Calculated properties

| formula | symmetry | case | theory | remark | result |
|---|---|---|---|---|---|
| gaseous Zn(NHtBu)2 | - | name: bis(tert-butylamido)zinc | binary-encounter-Bethe (BEB) theory on G0W0 levels//ωB97X-D3(BJ) | not checked against measurements | total electron impact ionisation cross-section at 70 eV 31.2 Å²; total electron impact ionisation cross-section at 100 eV 30.7 Å²; total electron impact ionisation cross-section at 200 eV 25.0 Å²; total electron impact ionisation cross-section at 500 eV 15.1 Å²; total electron impact ionisation cross-section at 1000 eV 9.33 Å² |
| hexagonal La2O3 | P-3m1 | Al on La's site next to a vacancy of O, charge -2, spin 1, on the O site with 4 La at a mean 2.39 Å, about C1 symmetry, nucleus: La with 7 O at 2.32 to 2.73 Å, 6.76 Å from the atom with the most spin | HSE06 | hardly checked against measurements for such a metal; the ground state is unsure; probably depends on the cell's size; the orbital term is left out, and may be large; the isotropic part lacks core polarization | A_iso(¹³⁹La) 16.0 MHz; anisotropic ¹³⁹La hyperfine coupling constant b (A∥ = a + 2b) -0.28 MHz |
| non-crystalline In–Ga–Zn oxide with [In]:[Ga]:[Zn] = 5:1:6 | - | H atom (neighbours Zn at 1.63 Å (which has 3 O), Zn at 1.65 Å (3 O); nearest O at 2.89 and 2.91 Å) at an O vacancy holding one H (charge -1; as H on metal; the missing O was bonded to 1 In and 2 Zn; nearest metals Zn at 1.9 Å, Zn at 2.0 Å, In at 2.4 Å, In at 2.7 Å and Zn at 2.8 Å) | r2SCAN | such values missed their lab check, which had only other elements; a learned potential made the glass; metals trap two of the electrons, and in HSE06 such forms are almost never as stable as charge +1 | ²H quadrupole coupling C_Q (eQV_zz/h) 0.085 MHz; η_Q 0.21 |
| gaseous MgCl(NiPr2)⁻ | - | doublet, anion of: chloro(diisopropylamido)magnesium | ωB97X-D3(BJ) | - | Mg Hirshfeld charge 0.09 e; Cl Hirshfeld charge -0.48 e; Hirshfeld fragment charge, NiPr₂ -0.61 e; Hirshfeld N_α − N_β for the Mg atom 0.83; Hirshfeld N_α − N_β for the Cl atom 0.05; diisopropylamido-ligand Hirshfeld spin 0.12 |
| S vacancy with added Cl near the interface of amorphous Al2O3 on monolayer MoS2 | - | 1.5 Å from interface 1 in monolayer MoS2 | HISS | one site in one model; not checked against measurements | energy released on binding a free Cl atom, with the defect in charge state +1 both before and after 4.60 eV; energy released on binding a free Cl atom, with the defect in charge state 0 both before and after 3.27 eV; binding energy relative to a free Cl atom, positive if bound, Fermi level at the valence-band top of 1L MoS2 4.60 eV; binding energy (positive if bound) relative to a free Cl atom, Fermi level at mid-gap of monolayer MoS2 3.60 eV; Cl binding energy vs. the free atom, positive when bound, E_F at the 1L-MoS2 CBM 2.31 eV |
| amorphous In-Ga-Zn oxide (In:Ga:Zn = 2:3:1) | - | O atom (bonded to 2 Ga; 3.45 Å from the defect) at an O vacancy with one H 3.9 Å away (charge -1; as H on metal; the missing O was bonded to 1 In, 2 Ga and 1 Zn; the metals nearest to the vacant site are Zn at 1.5 Å, Ga at 1.8 Å, Ga at 2.1 Å, Zn at 2.6 Å and In at 3.6 Å) | r2SCAN | such values missed their lab check; a learned potential made the glass; metals trap two of the electrons, and in HSE06 such forms are almost never as stable as charge +1 | nuclear quadrupole coupling constant C_Q of ¹⁷O -5.12 MHz; η_Q 0.87 |
| diamond cubic silicon | - | Se_Si-S_Si associate, overall spin moment 0 μB when the defect charge is +2, 1 μB when it is +1 | DD-r2SCAN | - | ΔQ in the one-dimensional configuration coordinate diagram (+2/+1) 0.59 amu^½ Å; maximum ionic displacement between the +2 and +1 charge states 0.03 angstrom |
| solid Ir(cod)(C5H5) | - | molecular solid in P21/c, primitive cell of 4 formula units, assumed to pack like the corresponding cobalt compound | PBE0-D4//rev-vdW-DF2 | the same calculation in rev-vdW-DF2 missed its lab check on differences between like compounds | enthalpy of sublimation at 298 K 91.6 kJ mol⁻¹ |
| Pca2_1 HfO2 (111) slab in vacuum (6 cation layers) | - | P ∥ c, 1 OH⁻ (positive face) and 1 H⁺ (negative face) per 45 Å² cell, with 2 Al in place of Hf and 1 missing O, dopants in the midplane layers | r2SCAN+rVV10 | not checked against measurements; the doped film is only metastable; sensitive to the arrangement of H; the k-mesh can miss a band edge | IP of the P+ surface 6.51 eV; ionization energy of the negative polar surface 5.81 eV; EA of the positively polarized surface 2.16 eV; electron affinity of the negative polar surface 1.46 eV; calculated E_gap (counting any surface states) 4.35 eV |
| gas-phase dissociative ionization e⁻ + YCp2Br → YCp2⁺ + Br + 2 e⁻ | - | - | ωB97M-V//ωB97X-D3(BJ) | not checked against measurements | minimum energy thermochemically required for the reaction at 0 K 9.59 eV |
| an N vacancy near the interface of SiO2 on Si3N4 (model 2) | - | 6.3 Å into the amorphous Si3N4 from interface 2, at a site bonded to 3 Si | HISS | one site in one model; the glass itself may hold the carrier; the defect moves or rebonds away from this site; not converged with the cell's size; the same calculation in HSE06 missed its lab check | trap energy E_T − E_V for the -1/-3 transition, with respect to the a-Si3N4 valence band 4.69 eV |
| HfO2 | Pca21 | C on O's site next to Ta on Hf's site, charge -3, at a 4-fold site of O, C1 symmetry | r2SCAN | - | C–Ta bond length at the defect 1.971 angstrom; net μ_spin 0 μB |
| Ge(111), with one H on each top Ge atom | - | etch step (*Ge)GeHCl2 + HCl(g) → *GeH + GeHCl3(g) (HCl breaking the last Ge-Ge back bond), 1.25 nm² cell | HSE06-D3(BJ)//r2SCAN+rVV10 with a ωB97M-V cluster correction | not checked against measurements | energy of adsorption before reaction (negative = favourable) -0.25 eV; net energy change from isolated reactants to isolated products 0.25 eV; ΔE (separated reactants → adsorbed products) -0.13 eV; E_des of the gaseous product 0.38 eV |
| ruthenium (Ru) | P63/mmc, #194 | W_Ru-C_i pair, supercell, N_sites = 96 | PBEsol on rescaled r2SCAN geometries | not checked against measurements | binding energy E_b in the most energetically favorable arrangement identified (positive values indicate attraction) 0.135 eV |
| zircon (ZrSiO4) | - | N_O-N_O associate, q = 0 | r2SCAN | such values missed their lab check, which had only other elements | Zr 3d initial-state CLS (binding-energy scale, perfect-crystal reference) of one atom at a distance of 2.0 Å from the defect centre -0.92 eV; Zr 3d initial-state CLS (binding-energy scale, perfect-crystal reference) of one atom at a distance of 2.7 Å from the defect centre -0.13 eV; Zr 3d initial-state CLS (binding-energy scale, perfect-crystal reference) of one atom at a distance of 5.7 Å from the defect centre 0.32 eV |
| reaction Rh(acac)(cod)* → Rh(acac)* + cod* on Rh(111) precovered with 15.9 Zn per nm² | - | 1.57 nm² cell, acac: acetylacetonate, cod: 1,5-cyclooctadiene | harmonic transition-state theory on r2SCAN+rVV10//rev-vdW-DF2 | the same calculation in rev-vdW-DF2 missed its lab check on clean surfaces' barriers; only an estimate, as no saddle converged; the slab's lower magnetic state isn't used; may be too fast, as any rise to the separated fragments isn't counted | log10 k_fwd (s⁻¹) at 200 °C 0.3; log10 k_fwd (s⁻¹) at 300 °C 2.8; log10 k_fwd (s⁻¹) at 400 °C 4.5; log10 of the reaction probability per incident gas molecule at 300 °C -6.5 |
| substitutional P on Mo sites at the (103)[010] symmetric tilt grain boundary of C11b-MoSi2 | - | one impurity atom per 0.99 nm² | RPBE | not checked against measurements | solute segregation energy to the energetically preferred site from a substitutional site in bulk MoSi2 (negative if bound) -1.27 eV |
| delafossite platinum cobaltate | - | - | r2SCAN + spin-orbit coupling | not checked against measurements | ballistic-limit conductance per cross-sectional area, current crossing the (0001) plane 0.00839 ×10¹⁵ S/m²; ballistic-limit conductance per cross-sectional area, current crossing the (10-10) plane 0.403 ×10¹⁵ S/m²; ballistic-limit conductance per cross-sectional area, current crossing the (11-20) plane 0.441 ×10¹⁵ S/m²; ballistic-limit conductance per cross-sectional area, current crossing the (10-11) plane 0.399 ×10¹⁵ S/m²; ballistic conductance per area, mean over all planes 0.333 ×10¹⁵ S/m² |
| α-gallium nitride | - | Au_Ga, charge 0, spin 1, about Cs symmetry, nucleus: N with 3 Ga at 1.93 to 1.95 Å and 1 Au at 2.20 Å, 2.2 Å from the atom with the most spin, mean of 2 alike | r2SCAN on HSE06 geometries | the ground state is unsure; in a test radical the isotropic part was over 25% off the all-electron value | isotropic hyperfine parameter A_iso of ¹⁴N 22.7 MHz; nitrogen-14 anisotropic hyperfine parameter (A∥ − a)/2 9.35 MHz |
| Mo/o-Hf0.5Zr0.5O2/Mo stack in short circuit ((001)-oriented Pca2_1 film, (110)-oriented metal) | - | 8 cation planes thick, ordered alloy, bcc Mo strained to fit the film, single domain, polarization counted from cubic fluorite, with Ge in place of all the outermost cations at its top interface, polarized away from the top interface, at the interface that the polarization points toward | r2SCAN+rVV10 | not checked against measurements; an interface reacted; the film became distorted at an interface; the film reconstructed here | interlayer spacing between the last cation layer of the film and the first electrode layer 2.62 angstrom; buckling of the first electrode layer 0.32 angstrom; net Bader charge on the half of the electrode adjacent to the interface 0.58 e/nm²; mean O Bader charge (outermost O sites of the film) -1.26 e; maximum protrusion of film oxygen beyond the film's outermost cations 1.10 angstrom |
| non-crystalline In–Ga–Zn oxide with [In]:[Ga]:[Zn] = 2:1:3 | - | O atom (bonded to 1 In, 1 Ga and 2 Zn; to 1 In and 2 Zn without the defect; 3.51 Å from the defect) at an O vacancy holding two H (charge +2; as one H on metal and a hydroxyl; the missing O was bonded to 1 Ga and 3 Zn; nearest metals Zn at 1.9 Å, Zn at 2.0 Å, Zn at 2.3 Å, Ga at 3.1 Å and Zn at 3.4 Å) | HSE06 on r2SCAN geometries | such values missed their lab check; a learned potential made the glass | nuclear quadrupole coupling constant C_Q of ¹⁷O -2.18 MHz |
| uncovered (110) surface of TiO2 with the rutile structure | - | ordered monolayer of the carboxylic acid C5H10O2 (R-COOH → RCOO* + H*, R = butyl, H* on a surface anion), 5.23 × 10¹⁴ molecules/cm², 2 per cell | rev-vdW-DF2 | this kind of calculation missed its lab check; sensitive to the slab's thickness; not every molecule is bonded to the surface; protons moved, so the layer isn't quite the equation's product | monolayer thickness d between the uppermost atoms of the uncoated substrate and of the molecules, neglecting H 6.7 angstrom |
| isolated slab with 6 metal-atom layers built from bulk P21/c ZrO2 in the (-111) orientation | - | bare, doped with 1 N for O and 1 F for O per 44 Å² cell, dopants in the second cation layer | one-shot HSE06 on r2SCAN+rVV10 orbitals and geometries | not checked against measurements | nitrogen dissolution energy (HF + NH3 in, H2O out) 1.441 eV per N |
| splitting of HCOOH* into HCO* and OH* on the (110) face of molybdenum with preadsorbed oxygen at 10.7 × 10¹⁴ cm⁻² | - | 1.12 nm² surface supercell | optB88-vdW//rev-vdW-DF2 | the same calculation in rev-vdW-DF2 missed its lab check on clean surfaces' barriers; the layer has a lower arrangement that the search missed; the barrier may be far too high, as the path may not begin at the reactant's lowest pose; counts from the reactant's rearranged layer; the top may be too high, as its layer is in a higher form than the reactant's; any barrier to entering the layer is left out | E_TS − E(gas-phase reactant) -0.65 eV |
| Ti on one Si site 0.3 Å below the Si-terminated C49-TiSi2(021) surface | - | setting with a < c < b | rev-vdW-DF2 | the real surface would probably be partly covered by its own adatoms | Ti z-coordinate relative to the top atoms of the clean slab (positive towards vacuum) -0.08 angstrom; off-site displacement of Ti 0.47 angstrom; d_min(Ti–Si) 2.61 angstrom; shortest distance from the Ti atom to another Ti atom 2.63 angstrom; net charge on titanium (Bader partitioning) 0.84 e; largest atomic displacement in the host lattice 0.26 angstrom |
| O_i near the SiO2/Si0.5Ge0.5(001) interface, Si0.5Ge0.5 strained to Si | - | depth 0.8 Å in Si0.5Ge0.5 (interface 2), 2-fold Si coordination for q = 0, 2-fold for q = -2 | HSE06 | one site in one model; one charge is only metastable; its rebonding leaves an atom further out short of a bond; not converged with the cell's size; its depth differs with its charge; this method missed its lab check | 0/-1 CTL relative to the Si0.5Ge0.5 VBM 2.55 eV; E_CBM(Si0.5Ge0.5) − ε(0/-1) -1.81 eV; trap energy E_T − E_V for the 0/-1 transition, with respect to the a-SiO2 valence band 7.22 eV; separation between the amorphous SiO2 conduction-band edge and the 0/-1 trap level, E_C − E_t 0.25 eV; 0/-2 CTL relative to the Si0.5Ge0.5 VBM 1.69 eV; E_CBM(Si0.5Ge0.5) − ε(0/-2) -0.96 eV |
| gallium antimonide (GaSb) | F-43m, #216 | oxygen on the antimony sublattice at the Ga-core 90° Shockley partial dislocation, Burgers vector 1/6⟨112⟩, line along ⟨110⟩, glide plane (111), core structure: glide set, with the double-period reconstruction, one defect per 17.3 Å of line | r2SCAN | - | nearest-neighbour distance of O in the bulk, charge state -1 1.96 angstrom; net charge on the oxygen atom from Löwdin population analysis, for the bulk defect with total charge -1 -0.68 e |
| a-InGaZnO4 surface at a coverage of 6.9 OH/nm² | - | gain peak (mostly the scissor of CH2 bonded to C and O) in the infrared difference spectrum (after less before, reacting groups only, field normal to the surface, 20 cm-1 line width) of the step O-H* + Si(OEt)4 → O-Si(OEt)3* + EtOH, 1.2 nm² supercell | r2SCAN+rVV10 | such values missed their lab check in r2SCAN+rVV10; one small patch, and a learned potential made the glass; the product may have lower forms | ν̃_harm 1507 1/cm |
| decomposition of SiH3CH3* to SiH2CH3* + H* over Ni/Si-terminated NiSi(111) in the presence of coadsorbed CH2CHCH2 (1.7 nm⁻²) | - | 1.16 nm² surface supercell | r2SCAN+rVV10//rev-vdW-DF2 | the same calculation in rev-vdW-DF2 missed its lab check on clean surfaces' barriers; the top lies below the separated reactants or products | energy barrier for the surface reaction from the adsorbed initial state -0.07 eV; activation energy of the reverse reaction from the separately adsorbed products 1.30 eV; E_TS − E(gas-phase reactant) -0.45 eV; ΔΔE_TS (covered − clean, each vs. gas phase) -0.15 eV |
| clean GaAs(110) surface | - | S atom (in F3S, which has no bond to the surface; bonded to 3 F) of reacted SF6 (split into F3S (with no bond to the surface) and 3 × F (on Ga)), surface concentration Γ = 0.74 nm⁻² | r2SCAN on r2SCAN+rVV10 geometries | other products may be lower; less sure, as electrons probably drifted into a level that the hole pulls down; a charge-transfer final state, so the main line may lie higher | Q_Bader of S (final state, incl. core-hole charge) 2.04 e; extra electrons in the adsorbate's Bader volumes with the core hole relative to the ground state (overestimate of charge transfer) 0.75 |
| alpha-alumina | R-3c, #167 | Cu_i-C_O associate, charge 0, spin 1/2, about C1 symmetry, nucleus: C with 4 Al at 1.90 to 1.99 Å and 1 Cu at 1.91 Å, part of the defect, 1.91 Å from the atom with the most spin | HSE06 | - | ¹³C hyperfine A-tensor eigenvalue closest to zero -21.4 MHz; middle principal component of the carbon-13 HFC tensor (ordered by magnitude) -22.0 MHz; A(¹³C) principal value (largest in magnitude) 75.8 MHz; core polarisation term of the ¹³C isotropic HFCC -35.4 MHz |
| an O vacancy in amorphous In-Ga oxide (In:Ga = 3:1) | - | - | DD-PBE0 | a learned potential made the glass; not checked against measurements; only 11 of 32 sites gave a value; in r2SCAN it would probably ionise first at most sites; a larger cell would probably lower r2SCAN's barrier at most sites | σ over sites of the lowest single-hop barrier for vacancy migration, charge 0 0.70 eV |